DFT results

According to HSE06-D3(BJ)//r2SCAN+rVV10 with a ωB97M-V cluster correction, the etch step (*O)2SiF2 + HF(g) + NH3(g) → (*O)SiF3 + *OH + NH3(g) (HF breaking the Si-O back bond, with NH3 as the proton's relay) on α-quartz SiO2(0001) with 9.7 × 10¹⁴ F atoms/cm² (supercell cross-section 1.44 nm²) (remark: r2SCAN+rVV10 missed its lab check on barriers; a barrierless path may exist; a higher saddle may lie on the way; the saddle covers only a later part of the step; the saddle covers only part of the step) has a reverse barrier (from the adsorbed products) of 0.14 eV. At the PBEsol ΔSCF on r2SCAN geometries level, a pair made of a Zn vacancy and H at an interstitial site (V(Zn)–H(i)) in zinc-blende ZnS in F-43m, No. 216 (charge -1, atom: S with 1 H at 1.36 Å and 3 Zn at 2.38 to 2.39 Å, 1.4 Å from the defect) (remark: such values missed their lab check, which had only other elements) shows a core-level S 2p binding-energy shift (relative to the perfect crystal) of 0.64 eV. At the PBE0-D3(BJ)//ωB97X-D3(BJ) level, the gas-phase protolysis NbF4I + HI → NbF3I2 + HF (remark: the same calculation in ωB97M-V missed its lab check on transition metals' reaction enthalpies) shows a reaction enthalpy at 298 K of 30.3 kJ/mol. According to LAK on r2SCAN geometries, a Zn atom (bonded to 3 O and 1 H; to 4 O without the defect; 1.80 Å from the defect) at an O vacancy holding one H (charge -1; as H on metal; the missing O was bonded to 1 Ga and 3 Zn; nearest metals Zn at 1.6 Å, Zn at 1.8 Å, Ga at 1.9 Å, Zn at 2.0 Å and In at 3.4 Å) in amorphous InGaZnO4 (a-InGaZnO4) (remark: such values missed their lab check; a learned potential made the glass; metals trap two of the electrons, and in HSE06 such forms are almost never as stable as charge +1; the sign means little, as η is near 1) has a quadrupole coupling C_Q of ⁶⁷Zn of 20.9 MHz. According to optB88-vdW//rev-vdW-DF2, SiH4* + Br* → SiH3* + HBr* on NbSi2(10-12) (Si termination, precovered with 6.5 Br per nm²) (cell cross-section 1.53 nm^2) (remark: not checked against measurements; the surface itself rearranges) has a reaction energy (each species adsorbed separately) of 0.66 eV. At the r²SCAN level, Cl replacing Si at the coincidence heterointerface of the tetragonal polymorph of MoSi2, (110) face, and the N-terminated (0001) face of WC-prototype TaN (solute replacing Si, d = 1.0 Å from the interface plane, solute density 1/0.71 nm⁻², coincidence cell 4:9, twist 0.1°, ε(TaN) = 2.8%, 2.5%) (remark: not checked against measurements; an idealized interface, with no sites tried inside the TaN; the solute relaxes over 1 Å off that site) shows a segregation energy from a substitutional site in bulk MoSi2 (negative if bound) of -2.18 eV. At the HSE06 + one-dimensional multiphonon theory level, Tc at the Ti position (Tc(Ti)) in rutile (TiO2) (spin magnetic moments of 0 and 1 μB in charge states +3 and +2, respectively) (remark: depends on the cell's size; other routes probably dominate; such values missed their lab check badly, and real capture can be far faster) shows a direct multiphonon capture cross-section at 300 K (electron capture at charge +3) of 1.1e-20 cm², a direct multiphonon capture cross-section at 150 K (electron capture at charge +3) of 6.8e-21 cm², a direct multiphonon capture cross-section at 450 K (electron capture at charge +3) of 3.4e-20 cm², a direct multiphonon capture coefficient at 300 K (electron capture at charge +3) of 1.4e-13 cm³/s and an activation energy of the capture cross-section near 300 K (electron capture at charge +3) of 0.05 eV. At the ωB97M-V//ωB97X-D3(BJ) level, the gas-phase protolysis Pt(MeCp)(CH3)3 + (CH3)2NNH2 → Pt(CH3N(CH3)NH)(MeCp)(CH3)2 + CH4 (remark: this method missed its lab check on activation energies) shows an activation enthalpy at 298 K (from separated reactants, singlet path) of 190.7 kJ/mol.